DFT results

compound, space group, functional, remark, result
hexagonal Ti4ZnN2, "P6_3/mmc, no. 194", r2SCAN, the magnetic order is undecided, net magnetic moment 0.10 μB per atom
monoclinic Zr6C5O(131) surface, "C2/m, no. 12", r2SCAN, -, surface energy 1.65 J/m²